Calculated properties

crystal; symmetry; case; functional; remark; result
the gas-phase protolysis Pt(CH3)3Cp + HI → Pt(CH3)3I + CpH; -; -; PBE0-D3(BJ)//ωB97X-D3(BJ); the same calculation in ωB97M-V missed its lab check on transition metals' reaction enthalpies; ΔH of reaction at 298 K 5.1 kJ/mol
substitutionally S-doped InAlP₂ (P-4m2, 1.56% of P sites, 3.4×10²⁰ cm⁻³); -; ordered alloy, periodically repeated neutral dopants, lattice constants fixed at the undoped r2SCAN values, no SOC; LAK on r²SCAN geometries; not checked against measurements; "energy of the conduction valley at 0.21 of the way from Γ to Z relative to the band edge in the undoped host 0.137 eV; doping-induced change in the energy of the conduction valley at 0.21 of the way along Γ→Z relative to the CBM 0.000 eV; conduction valley energy at R relative to the CB edge, undoped host 0.323 eV; change on doping of the conduction-band valley energy at R relative to EC -0.003 eV"
Si₄₆N₃₂C₂₆H₂₈ model of a-SiCN:H at 21 at% H; -; reaction Si-N + HCl → Si-Cl + H-N of one molecule with one Si-N bond, at one 1.71 Å bond picked for a low transition state and as typical, with the attacked Si bonded to 1 H and 3 N, and the leaving N to 1 H and 2 Si at angles of 92° and 131° to the bond; rev-vdW-DF2 on r²SCAN+rVV10 geometries; "not checked against measurements; the glass is a bond-switching model; this glass's gap and easiest reactions may be those of defects"; energy of the molecular precursor state relative to the gas-phase molecule plus the empty glass -0.59 eV
dimolybdenum nitride (Mo₂N); I4₁/amd; Mg interstitial migration; r²SCAN; -; "net Bader charge of the Mg atom in the transition state 1.53 e; m_Mg at the TS 0 Bohr magnetons; transition-state relaxation volume 17.4 Å³; shortest Mg-N interatomic distance at the saddle point 2.10 Å; shortest Mg-Mo interatomic distance at the saddle point 2.27 Å"
the aqueous oxidation of the Ge-Si bond of Ge(OH)3-SiH3 (a cluster model of SiGe) by peracetic acid; -; 3 further explicit waters, etchant at 1 mol/L, multistep oxidation; ωB97M-V/SMD//B3LYP-D4; "this method missed its lab check; the change with temperature is unreliable; ωB97M-V's barriers for Ge and SiGe are far above those from measured etch rates"; "Gibbs free energy of activation ΔG‡ at 80 °C for the greatest climb from the reactants or any previously reached minimum 77.7 kJ/mol; lg(k/s⁻¹) per bond from Eyring theory at 80 °C and c(etchant) = 1 mol/L 1.4"
cubic boron nitride; -; Ti dopant on a B site (TiB), charge -1, spin 1, about Td symmetry, nucleus: B with 4 N at 1.53 to 1.57 Å, 5.13 Å from the atom with the most spin, mean of 12 alike; HSE06; in a test radical the isotropic part was over 25% off the all-electron value; "boron-11 hyperfine tensor eigenvalue closest to zero 0.03 MHz; intermediate-magnitude principal value of the ¹¹B hyperfine tensor 0.16 MHz; largest-magnitude principal value of A(¹¹B) 0.56 MHz; core-polarization contribution to the ¹¹B isotropic hyperfine coupling constant -0.02 MHz"
Ru/o-Hf₀.₅Zr₀.₅O₂/Ru stack in short circuit ((111)-oriented Pca2_1 film, (0001)-oriented metal); -; 6 cation planes thick, ordered alloy, hcp Ru strained to fit the film, abrupt single-domain model, polarization counted from cubic fluorite, with Mg in place of all the outermost cations and 1 O removed for each outermost cation at its top interface, polarized away from the top interface; RPBE on r²SCAN+rVV10 geometries; not checked against measurements; internal electric field along the film normal (positive along the polarization) -6.2 MV/cm
gaseous PtOF; -; name: fluorooxoplatinum; binary-encounter-Bethe (BEB) theory on Hartree-Fock orbitals with an ωB97M-V threshold; "not checked against measurements; its ionization threshold is unsure; a ground state's spin is unsure"; "electron-impact ionisation rate coefficient for Maxwellian electrons at kT = 2 eV 7.8e-17 m³/s; electron-impact ionisation rate coefficient for Maxwellian electrons at kT = 3 eV 8.4e-16 m³/s"
CoSi2; Fm-3m; Os on Co's site, rich limits set by the pure elements or spontaneous vacancies, ignoring other compounds; r²SCAN; not checked against measurements; "solution energy of Os under Co-rich conditions, relative to bulk Os 1.18 eV; solution energy of Os under Si-rich conditions, relative to bulk Os -0.05 eV"
a-In₂O₃ with interstitial O; -; site where the defect resides as a peroxide in charge state 0, first O coordinated by In (2.16, 2.22 Å), second O by In (2.11, 2.33, 2.53 Å), Fermi level at the conduction band minimum, relative to ½O₂; DD-PBE0; "a learned potential made the glass; not checked against measurements, and a related check on crystals missed; one site in one model"; E_f (q = -2) -1.09 eV
monoclinic HfO2; P21/c; F on O's site next to In on Hf's site, charge +1, spin 1/2, on the O site with 3 Hf at a mean 2.08 Å, about C1 symmetry, nucleus: O with 3 Hf at 2.04 to 2.19 Å, 2.77 Å from the atom with the most spin; DD-PBE0 on HSE06 geometries; -; "a_iso(¹⁷O) -7.92 MHz; ¹⁷O anisotropic HFCC A_aniso (A∥ = A_iso + 2A_aniso) -8.56 MHz; spin-up minus spin-down electron count in the atom's Voronoi cell 0.048 electrons"
silicon-rich hydrogenated amorphous silicon nitride (SiN:H) with 13% H (modelled as Si52N56H16); -; one NH3 molecule, at one cell's bottleneck, in a ring of 10 Si and 6 N atoms, centred 1.33 Å from the nearest atom of the undisturbed glass, closest contact H to H 1.65 Å, at the transition state; r²SCAN+rVV10; "the glass is a bond-switching model; for the intact gas, which may also react with the glass; a lower path may be missing"; "q_Bader(molecule) -0.03 e; longest intramolecular bond length 1.021 Å; maximum displacement d_max of any glass atom 1.02 Å; E_strain (glass) 1.19 eV"
thermal ALD of Ni2Al3 on Al-terminated Ni2Al3(10-11) from NiCl2, then Al(CH3)3; -; doses: 10 Pa for 2 s then 100 Pa for 10 s, with 5 s purges; a mean-field microkinetic model on rev-vdW-DF2 (worse than guessing on published processes); "this model missed its lab check; growth may be false or begin too cold, as the functionals may put it too far downhill; growth from the precursor alone may be false; saturation is unsure, as dense layers rebuild the surface; no growth of Ni2Al3; growth may be false, as a reactant would probably just condense"; "net areal density of Al atoms added per cycle at 100 °C 0.00 atoms/nm²; net areal density of Ni atoms added per cycle at 100 °C 0.00 atoms/nm²"
α-aluminum oxide; -; C dopant on an O site (CO), net magnetization 1 μB (q = -1), 0 μB (q = -2), metastable geometry for q = -1; r²SCAN; this method missed its lab check; "charge-state transition level (1-/2-) referenced to the VBM 3.52 eV; charge-state transition level (1-/2-) under the CBM 3.63 eV"
reaction HCl* → Cl* + H* on Ru/Si-terminated CsCl-type RuSi(110) precovered with 8.2 Cl per nm²; -; surface cell area 0.97 nm²; RPBE//rev-vdW-DF2; "not checked against measurements; the surface itself rearranges; the layer rearranges into a higher form than its reference, and a lower one may exist; the layer rearranges into a lower form than its reference; the layer has a lower arrangement that the search missed; the search may have missed a lower arrangement of the layer"; ΔEr (each adsorbed species calculated separately) 0.97 eV
interstitial O near the interface of nitrided SiO2 on Si(110); -; 9.4 Å into the Si from interface 2, bonded to 2 Si at charge 0, Fermi level at the VBM of Si, against O2 molecules; HSE06; "one site in one model; not checked against measurements"; E_f (q = 0) -2.73 eV